{"compound": "reaction Ru(acac)2(CO)2* + O* → Ru(acac)(CO)2* + CH3C(O)2CHC(CH3)O* on Ru(10-15)", "system": "acac: acetylacetonate", "method": "rev-vdW-DF2", "remark": "a much lower path may exist; DFT didn't follow the whole path", "Ru-O bond length in the transition state (breaking bond) [angstrom]": 2.38, "transition-state C–O distance for the bond being formed [angstrom]": 2.94, "magnitude of the imaginary frequency at the transition state in the rigid-slab approximation [cm⁻¹]": 119, "net atomic Bader charges summed over the adsorbate in the transition state [e]": -2.35, "ZPE correction to the forward barrier [eV]": -0.06}
{"compound": "O⁺ fragment ion production via e⁻ + SiH3OO → SiH3O + O⁺ + 2e⁻ in the gas phase", "system": "parent molecule: silylperoxyl radical", "method": "CCSD(T)//ωB97X-D3(BJ)", "remark": "not checked against measurements", "thermochemical onset at 0 K [eV]": 16.09}